DFT results

Formula, Space group, Method, Result
Sc₃ZnO (scandium zinc oxide), "Cmcm, No. 63", DFT (r2SCAN), elastic stiffness C11 197 GPa; elastic stiffness C12 56.8 GPa; elastic stiffness C13 59.8 GPa; elastic stiffness C22 157 GPa; elastic stiffness C23 71.8 GPa; elastic stiffness C33 190 GPa
Zr-Cu-Ag compound ZrCuAg₂, "Pmm2, No. 25", DFT (r2SCAN), Fermi-level DOS projected onto Zr 4d orbitals (per eV per Zr atom) 1.01; Fermi-level DOS projected onto Cu 3d orbitals (per eV per Cu atom) 0.096; Fermi-level DOS projected onto Ag 4d orbitals (per eV per Ag atom) 0.039
Cs₃SrIn₃I₈ (cesium strontium indium iodide), "R3̄m, No. 166", r2SCAN+rVV10, cesium 5p occupation number per atom 6.0; centre of gravity of the occupied Cs 5p states with respect to the top of the valence band -8.10 eV; indium 5s occupation number per atom 2.0; centre of gravity of the occupied In 5s states with respect to the top of the valence band -2.51 eV; indium 5p occupation number per atom 0.9; iodine 5p occupation number per atom 5.5
Bi₂CuInSe₅ (bismuth copper indium selenide), "Cmc2₁, No. 36", r2SCAN+rVV10, centre of gravity of the occupied In 5s states with respect to the top of the valence band -6.44 eV; indium 5p occupation number per atom 1.6; selenium 4p occupation number per atom 4.6; centre of gravity of the occupied Se 4p states with respect to the top of the valence band -3.14 eV